Computed values

crystal & case & theory & remark & result \\
\hline
ZrO$_2$ (polar orthorhombic Pca2₁) doped with Yb on 18.8% of the cation sublattice and charge-balanced by vacancies on 4.69% of O sites & stress-free, one quasi-random Zr26Yb6O61 cell, single domain, axis 1 the long one and 3 along the polarization as counted from fluorite & DFT-LDA & not checked against measurements; the polar phase is strongly distorted & C$_{11}$ 342 GPa; C$_{22}$ 405 GPa; C$_{33}$ 380 GPa; C$_{23}$ 139 GPa; C$_{13}$ 107 GPa; C$_{12}$ 141 GPa \\
o-ZrO$_2$ (Pca2₁, polar) with 4.69% of O sites vacant and uncompensated & stress-free, Zr32O61 cell, single domain, axis 1 the long one and 3 along the polarization as counted from fluorite & GGA-PBEsol & not checked against measurements & C$_{11}$ 355 GPa; C$_{22}$ 347 GPa; C$_{33}$ 302 GPa; C$_{23}$ 112 GPa; C$_{13}$ 109 GPa; C$_{12}$ 148 GPa \\
wurtzite AlN with Mg on 4.17% of the cation sites and Hf on 4.17% of the cation sites & stress-free, one quasi-random Al44Mg2Hf2N48 cell, single domain & r²SCAN & not checked against measurements & C$_{11}$ 380 GPa; C$_{12}$ 138 GPa; C$_{13}$ 111 GPa; C$_{33}$ 342 GPa; C$_{44}$ 116 GPa \\
wurtzite ZnO with Ge on 4.17% of the cation sites and compensating vacancies on 4.17% of the cation sites & stress-free, one quasi-random Zn44Ge2O48 cell, single domain & r²SCAN & not checked against measurements & C$_{11}$ 182 GPa; C$_{12}$ 107 GPa; C$_{13}$ 94 GPa; C$_{33}$ 192 GPa; C$_{44}$ 36 GPa \\
Hf$_{0.5}$Zr$_{0.5}$O$_2$ (polar orthorhombic Pca2₁) doped with Mg on 6.25% of the cation sublattice and charge-balanced by vacancies on 3.12% of O sites & (111) film at 0% biaxial strain, one quasi-random Hf15Zr15Mg2O62 cell, single domain, axis 1 the long one and 3 along the polarization as counted from fluorite & r²SCAN & not checked against measurements & C$_{11}$ 338 GPa; C$_{22}$ 381 GPa; C$_{33}$ 391 GPa; C$_{23}$ 129 GPa; C$_{13}$ 103 GPa; C$_{12}$ 131 GPa \\
wurtzite AlN with Mg on 8.33% of the cation sites and Hf on 8.33% of the cation sites & stress-free, one quasi-random Al40Mg4Hf4N48 cell, single domain & GGA-PBEsol & not checked against measurements & C$_{11}$ 333 GPa; C$_{12}$ 138 GPa; C$_{13}$ 115 GPa; C$_{33}$ 278 GPa; C$_{44}$ 100 GPa \\
polar orthorhombic (Pca21) Hf0.5Zr0.5O2 with Al on 12.5% of the cation sites and Nb on 12.5% of the cation sites & stress-free, one quasi-random Hf12Zr12Al4Nb4O64 cell, single domain, axis 1 the long one and 3 along the polarization as counted from fluorite & r²SCAN & not checked against measurements & C$_{11}$ 94 GPa; C$_{22}$ 325 GPa; C$_{33}$ 286 GPa; C$_{23}$ 76 GPa; C$_{13}$ -38 GPa; C$_{12}$ 29 GPa \\
Y-doped wurtzite GaN with Y on 16.7% of cation sites & (0001) film at +2% biaxial strain, one quasi-random Ga40Y8N48 cell, single domain & r²SCAN+rVV10 & not checked against measurements & C$_{11}$ 266 GPa; C$_{12}$ 114 GPa; C$_{13}$ 104 GPa; C$_{33}$ 257 GPa; C$_{44}$ 83 GPa \\
Sc-doped wurtzite AlN with Sc on 20.8% of cation sites & stress-free, one quasi-random Al38Sc10N48 cell, single domain & DFT-LDA & - & C$_{11}$ 336 GPa; C$_{12}$ 152 GPa; C$_{13}$ 133 GPa; C$_{33}$ 255 GPa; C$_{44}$ 103 GPa \\
La-doped wurtzite Al$_{0.67}$Sc$_{0.33}$N with La on 12.5% of cation sites & stress-free, one quasi-random Al26Sc16La6N48 cell, single domain & r²SCAN+rVV10 & not checked against measurements & C$_{11}$ 232 GPa; C$_{12}$ 137 GPa; C$_{13}$ 117 GPa; C$_{33}$ 206 GPa; C$_{44}$ 77 GPa \\
polar orthorhombic (Pca21) Hf0.5Zr0.5O2 with Y on 6.25% of the cation sites and Ta on 6.25% of the cation sites & stress-free, one quasi-random Hf14Zr14Y2Ta2O64 cell, single domain, axis 1 the long one and 3 along the polarization as counted from fluorite & r²SCAN+rVV10 & not checked against measurements & C$_{11}$ 380 GPa; C$_{22}$ 396 GPa; C$_{33}$ 381 GPa; C$_{23}$ 129 GPa; C$_{13}$ 113 GPa; C$_{12}$ 149 GPa \\
AlN (wurtzite), Mg content 16.7% and Hf content 16.7% of cation sites & (0001) film at -2% biaxial strain, one quasi-random Al32Mg8Hf8N48 cell, single domain & r²SCAN & not checked against measurements & C$_{11}$ 333 GPa; C$_{12}$ 154 GPa; C$_{13}$ 121 GPa; C$_{33}$ 286 GPa; C$_{44}$ 88 GPa \\
wurtzite AlN with Be on 4.17% of the cation sites and Si on 4.17% of the cation sites & stress-free, one quasi-random Al44Be2Si2N48 cell, single domain & r²SCAN+rVV10 & not checked against measurements & C$_{11}$ 410 GPa; C$_{12}$ 139 GPa; C$_{13}$ 106 GPa; C$_{33}$ 387 GPa; C$_{44}$ 124 GPa \\
polar orthorhombic (Pca21) HfO2 with Mg on 3.12% of the cation sites and compensating vacancies on 1.56% of the O sites & (001) film at -1% biaxial strain, one quasi-random Hf31MgO63 cell, single domain, axis 1 the long one and 3 along the polarization as counted from fluorite & r²SCAN & not checked against measurements & C$_{11}$ 414 GPa; C$_{22}$ 410 GPa; C$_{33}$ 421 GPa; C$_{23}$ 141 GPa; C$_{13}$ 124 GPa; C$_{12}$ 168 GPa \\
Hf$_{0.5}$Zr$_{0.5}$O$_2$ (polar orthorhombic Pca2₁) doped with Zn on 3.12% of the cation sublattice and charge-balanced by vacancies on 1.56% of O sites & (001) film at 0% biaxial strain, one quasi-random Zr16Hf15ZnO63 cell, single domain, axis 1 the long one and 3 along the polarization as counted from fluorite & r²SCAN & not checked against measurements & C$_{11}$ 347 GPa; C$_{22}$ 384 GPa; C$_{33}$ 387 GPa; C$_{23}$ 127 GPa; C$_{13}$ 104 GPa; C$_{12}$ 132 GPa \\
Hf$_{0.5}$Zr$_{0.5}$O$_2$ (polar orthorhombic Pca2₁) doped with Sc on 6.25% of the cation sublattice and charge-balanced by vacancies on 1.56% of O sites & (111) film at +3% biaxial strain, one quasi-random Hf15Zr15Sc2O63 cell, single domain, axis 1 the long one and 3 along the polarization as counted from fluorite & r²SCAN+rVV10 & not checked against measurements & C$_{11}$ 244 GPa; C$_{22}$ 361 GPa; C$_{33}$ 369 GPa; C$_{23}$ 103 GPa; C$_{13}$ 56 GPa; C$_{12}$ 77 GPa \\
GaN (wurtzite), Zn content 16.7% and Hf content 16.7% of cation sites & (0001) film at -2% biaxial strain, one quasi-random Ga32Zn8Hf8N48 cell, single domain & r²SCAN & not checked against measurements & C$_{11}$ 317 GPa; C$_{12}$ 153 GPa; C$_{13}$ 120 GPa; C$_{33}$ 322 GPa; C$_{44}$ 71 GPa \\
Ga-doped wurtzite AlN with Ga on 33.3% of cation sites & stress-free, one quasi-random Al32Ga16N48 cell, single domain & DFT-LDA & not checked against measurements & C$_{11}$ 385 GPa; C$_{12}$ 142 GPa; C$_{13}$ 107 GPa; C$_{33}$ 394 GPa; C$_{44}$ 107 GPa \\
polar orthorhombic (Pca2_1) ZrO$_2$, Gd on 12.5% of cation sites, Si on 6.25% of cation sites, compensating O vacancies on 3.12% of O sites & stress-free, one quasi-random Zr26Gd4Si2O62 cell, single domain, axis 1 the long one and 3 along the polarization as counted from fluorite & r²SCAN+rVV10 & not checked against measurements; the polar phase is strongly distorted & C$_{11}$ 290 GPa; C$_{22}$ 355 GPa; C$_{33}$ 342 GPa; C$_{23}$ 119 GPa; C$_{13}$ 103 GPa; C$_{12}$ 122 GPa \\
cation-codoped polar orthorhombic Hf$_{0.5}$Zr$_{0.5}$O$_2$ containing Sc (6.25% of cation sites) and Ta (6.25% of cation sites) & stress-free, one quasi-random Hf14Zr14Sc2Ta2O64 cell, single domain, axis 1 the long one and 3 along the polarization as counted from fluorite & DFT-LDA & not checked against measurements & C$_{11}$ 411 GPa; C$_{22}$ 403 GPa; C$_{33}$ 386 GPa; C$_{23}$ 136 GPa; C$_{13}$ 129 GPa; C$_{12}$ 166 GPa \\
cation-codoped polar orthorhombic ZrO$_2$ containing Zn (3.12% of cation sites) and Mo (3.12% of cation sites) & stress-free, one quasi-random Zr30ZnMoO64 cell, single domain, axis 1 the long one and 3 along the polarization as counted from fluorite & r²SCAN & not checked against measurements & C$_{11}$ 268 GPa; C$_{22}$ 354 GPa; C$_{33}$ 357 GPa; C$_{23}$ 109 GPa; C$_{13}$ 68 GPa; C$_{12}$ 92 GPa \\
Y-doped wurtzite Ga$_{0.75}$Sc$_{0.25}$N with Y on 16.7% of cation sites & stress-free, one quasi-random Ga28Sc12Y8N48 cell, single domain & GGA-PBEsol & not checked against measurements & C$_{11}$ 235 GPa; C$_{12}$ 133 GPa; C$_{13}$ 118 GPa; C$_{33}$ 175 GPa; C$_{44}$ 68 GPa \\
Zn-doped wurtzite BeO with Zn on 33.3% of cation sites & stress-free, one quasi-random Be32Zn16O48 cell, single domain & HSE & not checked against measurements & C$_{11}$ 324 GPa; C$_{12}$ 127 GPa; C$_{13}$ 111 GPa; C$_{33}$ 341 GPa; C$_{44}$ 90 GPa \\
Sn-doped polar orthorhombic (Pca2_1) HfO$_2$ with Sn on 3.12% of the cation sites and uncompensated vacancies on 3.12% of the O sites & stress-free, one quasi-random Hf31SnO62 cell, single domain, axis 1 the long one and 3 along the polarization as counted from fluorite & r²SCAN+rVV10 & not checked against measurements & C$_{11}$ 383 GPa; C$_{22}$ 388 GPa; C$_{33}$ 391 GPa; C$_{23}$ 126 GPa; C$_{13}$ 112 GPa; C$_{12}$ 143 GPa \\